Compound; Symmetry; System; Functional; Remark; Substitution energy E_sub [eV]
H2CdO2; Cm, #8; Zn substitutional on Cd, 1 in 6; MACE-MPA-0 (machine-learned potential); -; -0.3
Au9Ga2Bi; P6/mmm; Cd substituting for Ga, 1 in 6; PBEsol; doubtful: it relaxed to a cell whose proportions differ from the given one's by over 8%; 0.5
Pt3Al; I4/mcm; Au substituting for Al, 1 in 8; r2SCAN; -; 3.8
α-Ta2C; -; Rh substitutional on Ta, 1 in 18; HSE06; -; 2.0
Nb4CuSi (niobium copper silicide); P4/mcc, #124; Ag substitutional on Cu, 1 in 8; HSE06; -; 1.2
In3Ga3As5Sb; Pmm2; P substituting for Sb, 1 in 4; PET-OMat-S (machine-learned potential); -; -0.5
La3ScO (lanthanum scandium oxide); R-3m, #166; N substitutional on O, 1 in 7; r2SCAN; -; 3.1
Sc3AgIn2 intermetallic; P-3m1, #164; Cd substitutional on Ag, 1 in 6; PET-OMAD-S (machine-learned potential); -; -0.1
InGaS2Se; Cm, #8; Br substitutional on S (next to 1 Ga and 2 In), 1 in 12; PBEsol+D3(BJ); doubtful: it includes the strain energy of another functional's geometry; 1.2
ZrNi2Si2 (zirconium nickel silicide); I4/mmm, #139; Li substitutional on Si, 1 in 10; SevenNet-0 (machine-learned potential); -; 1.7
HfPtSi; Pnma; As substituting for Si, 1 in 8; r2SCAN+SOC; -; 0.8
Al8C3N4; R-3m, #166; Sb substitutional on Al (next to 3 C), 1 in 24; PET-OMAD-S (machine-learned potential); -; 2.5
NaRhSe2; R-3m; Co substituting for Rh, 1 in 7; r2SCAN; -; 0.6
WC-type MoC; -; Co substitutional on Mo, 1 in 18; LDA; doubtful: it includes the strain energy of another functional's geometry; 2.4
In4Ga2AlP7 (indium gallium aluminum phosphide); R3m, #160; Mg substitutional on In (site 3 of 4), 1 in 12; PET-OMAD-S (machine-learned potential); -; 0.0
Mg5Ag6Al intermetallic; C2/m, #12; Mn substitutional on Mg (site 3 of 3), 1 in 10; r2SCAN; -; 0.6